First-principles data

[rev-vdW-DF2] (101) surface of α-cristobalite SiO2 with 4.9 Q³ silanols/nm², band of the C-C stretch of CH bonded to two C and Hf (the lower in wavenumber of 2 such; 2 modes per cell) at the reacting site after the step O-H* + HfCp2Me2 → O-Hf(C5H5)2Me* + CH4, A_cell = 1.6 nm² (remark: not checked against measurements; the product may have lower forms): IR intensity per cell with the field normal to the surface = 0.9 km/mol
[PBEsol] bare Si(001)-2×1, band of the umbrella of CH3 bonded to Ge (one mode per cell) at the reacting site after the step GeH3CH3(g) → GeH2CH3* + H* (at the two atoms of one dimer (bare Si and bare Si)), A_cell = 2.4 nm² (remark: not checked against measurements; the product may have lower forms; rough, from few k-points): IR band intensity per simulation cell (sum over both field directions parallel to the surface) = 1.3 km/mol